Within AM05, a neutral calcium vacancy defect (Vac_{Ca}) in perovskite cesium calcium hydride (40 atoms per supercell, pure elements as reference) (remark: doubtful: it includes the strain energy of another functional's geometry) is found to have a formation energy E_f of 6.88 eV.